Calculated properties

Compound  Symmetry  System  Theory  Result
B20 ruthenium monosilicide  -  -0.75% equibiaxial strain in (001)  PBEsol  E$_{strain}$ 1.457 meV atom⁻¹; direction-averaged in-plane stress σ$_{ip}$ (positive for tension) -2.387 GPa
Cu2O  Pn-3m  -3% uniaxial strain along [111]  PBE  E$_{strain}$ 0.016 meV atom⁻¹; uniaxial normal stress (compression negative) -0.235 GPa